Simulation summary

MgZn2Te3(100) [I-4m2], 10.9 Å thick film | HISS | ionization potential 6.2 eV
CdSiP2 [I-42d] | r²SCAN | volume 21 Å³/atom